Computed values

[r²SCAN] Co4FeNi5 (space group P4/mmm), on the lattice of Mn5FeCo4: elastic constant C44 = 109.8 GPa, largest spin moment on one atom = 3.184 μB
[MACE-MPA-0 (machine-learned potential)] V3ZrO6 (space group R-3): elastic constant C44 = 48.81 GPa, Poisson's ratio (Hill average) = 0.339, longitudinal speed of sound in a polycrystal = 6.658 km/s, transverse speed of sound in a polycrystal = 3.285 km/s, elastic Debye temperature = 458.0 K
[WC] MgLi3 (space group Fm-3m): elastic constant C44 = 18.11 GPa, Poisson's ratio (Hill average) = 0.334
[MACE-MPA-0 (machine-learned potential)] CoLa2MgC (space group P4/mmm): elastic constant C44 = 27.22 GPa, Poisson's ratio (Hill average) = 0.313, longitudinal speed of sound in a polycrystal = 4.321 km/s, transverse speed of sound in a polycrystal = 2.253 km/s, elastic Debye temperature = 268.4 K
[Stillinger-Weber (force field)] ordered Cd0.875Zn0.125S0.75Se0.25 (space group P3m1): elastic constant C44 = 36.19 GPa, Poisson's ratio (Hill average) = 0.238, longitudinal speed of sound in a polycrystal = 4.776 km/s, transverse speed of sound in a polycrystal = 2.800 km/s, elastic Debye temperature = 316.5 K
[PET-OMat-S (machine-learned potential)] AlCo5Si4 (space group P4/mmm): elastic constant C44 = 91.51 GPa, Poisson's ratio (Hill average) = 0.380, longitudinal speed of sound in a polycrystal = 6.251 km/s, transverse speed of sound in a polycrystal = 2.748 km/s, elastic Debye temperature = 415.6 K
[MACE-MPA-0 (machine-learned potential)] Ba3Bi2O7 (space group I4/mmm): elastic constant C44 = 39.71 GPa, Poisson's ratio (Hill average) = 0.287, longitudinal speed of sound in a polycrystal = 4.713 km/s, transverse speed of sound in a polycrystal = 2.576 km/s, elastic Debye temperature = 324.0 K
[EAM (force field)] AgCo8 (space group I4/mmm): elastic constant C44 = 85.77 GPa, Poisson's ratio (Hill average) = 0.351, longitudinal speed of sound in a polycrystal = 5.104 km/s, transverse speed of sound in a polycrystal = 2.443 km/s, elastic Debye temperature = 357.8 K
[r²SCAN] IrNaRbF6 (space group P312): elastic constant C44 = 13.53 GPa, largest spin moment on one atom = 0.610 μB, Poisson's ratio (Hill average) = 0.360, longitudinal speed of sound in a polycrystal = 2.887 km/s, transverse speed of sound in a polycrystal = 1.351 km/s, elastic Debye temperature = 171.4 K
[PET-MAD-S 1.6 (machine-learned potential)] VAuS2 (space group R-3m): elastic constant C44 = 31.26 GPa, Poisson's ratio (Hill average) = 0.280, longitudinal speed of sound in a polycrystal = 4.644 km/s, transverse speed of sound in a polycrystal = 2.569 km/s, elastic Debye temperature = 329.6 K
[PET-OMat-S (machine-learned potential)] HfZr4Hg (space group P4/mmm), on the lattice of HfZr4Zn: elastic constant C44 = 66.99 GPa, Poisson's ratio (Hill average) = 0.340, longitudinal speed of sound in a polycrystal = 4.112 km/s, transverse speed of sound in a polycrystal = 2.027 km/s, elastic Debye temperature = 243.1 K
[PET-OMat-S (machine-learned potential)] CsLaSe2 (space group R-3m): elastic constant C44 = 17.38 GPa, Poisson's ratio (Hill average) = 0.254, longitudinal speed of sound in a polycrystal = 3.351 km/s, transverse speed of sound in a polycrystal = 1.924 km/s, elastic Debye temperature = 191.2 K
[PET-OMat-S (machine-learned potential)] Al4Ni2CoTa (space group P4/mmm): elastic constant C44 = 101.5 GPa, Poisson's ratio (Hill average) = 0.303, longitudinal speed of sound in a polycrystal = 5.716 km/s, transverse speed of sound in a polycrystal = 3.036 km/s, elastic Debye temperature = 426.1 K
[PET-OMat-S (machine-learned potential)] LaCu2Ga2 (space group P4/nmm): elastic constant C44 = 18.72 GPa, Poisson's ratio (Hill average) = 0.375, longitudinal speed of sound in a polycrystal = 3.946 km/s, transverse speed of sound in a polycrystal = 1.766 km/s, elastic Debye temperature = 223.8 K
[MACE-MPA-0 (machine-learned potential)] GaRhHf (space group P-62m): elastic constant C44 = 80.16 GPa, Poisson's ratio (Hill average) = 0.336, longitudinal speed of sound in a polycrystal = 4.476 km/s, transverse speed of sound in a polycrystal = 2.225 km/s, elastic Debye temperature = 290.6 K
[PET-OMat-S (machine-learned potential)] VCo6Si4 (space group P-6m2): elastic constant C44 = 116.5 GPa, Poisson's ratio (Hill average) = 0.305, longitudinal speed of sound in a polycrystal = 7.064 km/s, transverse speed of sound in a polycrystal = 3.740 km/s, elastic Debye temperature = 550.7 K
[PET-OMat-S (machine-learned potential)] ordered TiMnCoGa0.5Al0.5 (space group P-4m2): elastic constant C44 = 95.46 GPa, Poisson's ratio (Hill average) = 0.290, longitudinal speed of sound in a polycrystal = 6.351 km/s, transverse speed of sound in a polycrystal = 3.455 km/s, elastic Debye temperature = 493.8 K
[MACE-MPA-0+D3(BJ) (machine-learned potential)] Cu2Cs3I (space group P4/mmm), on the lattice of Cs3Au2I: elastic constant C44 = 5.27 GPa, Poisson's ratio (Hill average) = 0.267, longitudinal speed of sound in a polycrystal = 2.045 km/s, transverse speed of sound in a polycrystal = 1.154 km/s, elastic Debye temperature = 111.3 K
[SevenNet-l3i5 (machine-learned potential)] Ir6CrSc (space group P4/mmm): elastic constant C44 = 180.9 GPa, Poisson's ratio (Hill average) = 0.318, longitudinal speed of sound in a polycrystal = 5.245 km/s, transverse speed of sound in a polycrystal = 2.711 km/s, elastic Debye temperature = 369.6 K
[SevenNet-l3i5 (machine-learned potential)] RbKNaAs (space group P63mc), on the lattice of RbKNaSb: elastic constant C44 = 7.27 GPa, Poisson's ratio (Hill average) = 0.273, longitudinal speed of sound in a polycrystal = 2.692 km/s, transverse speed of sound in a polycrystal = 1.505 km/s, elastic Debye temperature = 145.7 K
[EAM (force field)] Co3PdPt2 (space group P3m1): elastic constant C44 = 60.99 GPa, Poisson's ratio (Hill average) = 0.358, longitudinal speed of sound in a polycrystal = 4.600 km/s, transverse speed of sound in a polycrystal = 2.163 km/s, elastic Debye temperature = 306.8 K
[PET-OMat-S (machine-learned potential)] Mn2LaGeSi (space group I4mm): elastic constant C44 = 81.52 GPa, Poisson's ratio (Hill average) = 0.256, longitudinal speed of sound in a polycrystal = 5.221 km/s, transverse speed of sound in a polycrystal = 2.990 km/s, elastic Debye temperature = 380.2 K
[MACE-MPA-0 (machine-learned potential)] ordered Zn0.5Hg0.5Se0.25Te0.75 (space group P3m1): elastic constant C44 = 14.37 GPa, Poisson's ratio (Hill average) = 0.324, longitudinal speed of sound in a polycrystal = 3.111 km/s, transverse speed of sound in a polycrystal = 1.588 km/s, elastic Debye temperature = 167.1 K
[PET-OMat-S (machine-learned potential)] SrAu3Ga2 (space group P6/mmm): elastic constant C44 = 22.23 GPa, Poisson's ratio (Hill average) = 0.359, longitudinal speed of sound in a polycrystal = 3.078 km/s, transverse speed of sound in a polycrystal = 1.443 km/s, elastic Debye temperature = 174.8 K